When the cadmium-manganese pair (CdGa–MnGa) in alpha-gallium nitride (charge +1, spin 1, about Cs symmetry, nucleus: Ga with 4 N at 1.88 to 2.05 Å, 3.26 Å from the atom with the most spin, mean of 2 alike) is calculated with PBEsol on HSE06 geometries, the ⁶⁹Ga nuclear quadrupole coupling eQV_zz/h is 27.2 MHz and the ∫(ρ↑ − ρ↓) dV over the atom's Voronoi cell is 0.008 electrons.